DFT results

When monoclinic Zn(HSeO3)2·2H2O (No. 14) is calculated with r2SCAN+rVV10, the elastic shear modulus is 16.7 GPa, the modulus of elasticity in tension is 41.3 GPa, the Poisson's ratio is 0.24, the D_calc is 3.43 g/cc, the bulk modulus of elasticity is 23.7 GPa and the universal elastic anisotropy (A_U) is 2.6. When it is measured, the density is 3.212 g/cm³ (directly measured density).

We ran r2SCAN on orthorhombic EuAuAl (No. 62) and found that its mean Bader atomic volume of europium is 20.1 Å3, its mean Bader atomic volume of gold is 33.7 Å3 and its mean Bader atomic volume of aluminum is 13.3 Å3.

When hexagonal ZrNb3S6 (No. 182) is calculated with r2SCAN, the μ_0M_s is 0.061 T and the DOS spin polarization at E_F is 98 %.

We ran r2SCAN on HfZrAg4 (P4/mmm) and found that its μ_0M_s is 0.018 T and its DOS spin polarization at E_F is 3 %.

When Y3Hf3CoTe2 (P-62m) is calculated with r2SCAN, the ⟨ε_2^inter⟩ (800–2500 nm) is 27.

We ran HSE06 on BaCu2Ge (P63/mmc) and found that its computed E_gap is 0.0 eV.

When triclinic C14H18Br2HgN2 (No. 2) is calculated with r2SCAN+rVV10, the m_h* (12° from a) is 2.5 m_e and the hole mass 21° off the (010) normal is 9.3 m_e.

We ran r2SCAN on MnTi2Te4 (C2/m) and found that its ΔH_f is -0.8 eV/atom.

When Sc3Zr3MnTe2 (P-62m) is calculated with r2SCAN, the CIE 1976 lightness is 74, the CIE 1976 a* coordinate is 2, the colour coordinate b* is 3 and the C* is 4.

We ran r2SCAN+rVV10 on monoclinic BaCdP (No. 12) and found that its mean Bader atomic volume of barium is 29.3 Å3, its mean Bader atomic volume of cadmium is 24.3 Å3 and its mean Bader atomic volume of phosphorus is 33.8 Å3.

When PdCuZn6 (R-3m) is calculated with r2SCAN, the average volume per atom is 14 A^3/atom.

When monoclinic C14H12Cl2Cu2N6 (No. 15) is calculated with r2SCAN+rVV10, the unsigned quadrupole coupling constant (QCC) of Cl is 12.9 MHz and the highest NQR transition frequency for Cl is 6.48 MHz.